{"formula": "Mn3FeAu2C2", "sg": "Pm", "xc": "DFT (PBEsol)", "mixing enthalpy with respect to R-3m Mn2AuC and R-3m Fe2AuC [meV/atom]": -7.382, "ν_VRH": 0.316, "speed of sound (longitudinal, polycrystalline) [km/s]": 5.029, "transverse acoustic velocity vT in polycrystalline form [km/s]": 2.606, "Debye temperature from elastic wave velocities [K]": 384.7}